Simulation summary

MgAlGaSnAs4 (I-4); DFT-PBEsol (remark: doubtful); relative permittivity ε_r (electronic contribution, averaged over directions) 12.05; static refractive index n(0) averaged over directions 3.471
TaTiCN (Pmm2); HSE12; calculated bandgap energy 0.00 eV
In6AlSb7 (I-4m2); PET-MAD-S 1.6 (machine-learned potential); C44 29.83 GPa; Poisson's ratio from the Hill-averaged bulk and shear moduli 0.286; H_V (empirical estimate) 3.360 GPa; v_L (polycrystal) 3.693 km s⁻¹; aggregate shear-wave velocity V_S 2.021 km s⁻¹; Debye temperature (elastic) 206.8 K
Hf2PdSi2 (Immm), P = 4.5 GPa; r2SCAN-L; volume 16.1 A^3/atom
Y10PN (P2/m); PET-MAD-S 1.6 (machine-learned potential); volume 29.5 A^3/atom
AgPbAlTe3 (Cm); DFT-PBEsol (remark: doubtful); hole conductivity effective mass (directional harmonic mean) 0.701 m_e
Ag3VTe4 (P-43m); DFT-r2SCAN (remark: doubtful); CBM effective mass 3.17 m_e
MgNiO2 (Pmmm), -3% uniaxial strain along [001]; AM05; volume 8.8 A^3/atom